First-principles data

According to PBEsol, the (10-10) surface of hcp Hf (space group P63/mmc) (16.6 Å film) has an electronic density of states near the Fermi level (within about 0.2 eV) of 1.094 states/eV per atom.